Calculated properties

1. Sr4CoTiO8 (Cmmm): r²SCAN+U net magnetic moment μ 0.00 μB/atom
2. rhombohedral Ga3O3(AsO4) (R3m, No. 160): r2SCAN convex hull distance ΔE_hull 16 meV/atom, energy of cohesion 4.68 eV atom⁻¹, ρ_calc 5.18 g/cm^3
3. monoclinic CuAgAl (C2/m, No. 12): r2SCAN Vzz at the Cu nucleus -2.64 ×10²¹ V/m², EFG asymmetry parameter η at the Cu site 0.53, magnitude of the Cu quadrupole coupling constant 14.1 MHz, highest pure quadrupole resonance frequency of copper 7.35 MHz, Vzz at the Ag nucleus -1.58 ×10²¹ V/m², EFG asymmetry parameter η at the Ag site 0.90
4. tetragonal RhSn2 (I4/mcm, No. 140): r2SCAN shear elastic modulus 54.8 GPa, E 143 GPa, ν 0.31, ρ_calc 9.56 g/cm^3, bulk modulus 123 GPa, A^U 0.38 [experiment: RhSn2 (CoGe2 type): density = 9.39 g/cm³ (low-temperature form)]
5. orthorhombic PrRe4Si2 (Cmmm, No. 65): r2SCAN DOS at the Fermi level (SOC included) 0.58 per eV per atom
6. monoclinic NaTl2NpBr8 (P2/m, No. 10): r²SCAN+rVV10 formation energy -1.24 eV atom⁻¹
7. rhombohedral K3La3TiS8 (R-3m, No. 166): r²SCAN+rVV10 dNN(Ti–S) 2.51 angstrom, dNN(La–S) 2.85 angstrom, dNN(K–S) 3.16 angstrom
8. monoclinic Zr4Ti2In3N3 (C2/c, No. 15): r2SCAN formation energy -1.19 eV atom⁻¹